First-principles data

| crystal | space group | functional | magnetic moment [μ_B/atom] |
|---|---|---|---|
| MnAl (manganese aluminum) | Pm-3m, cubic | SCAN | 1.62 |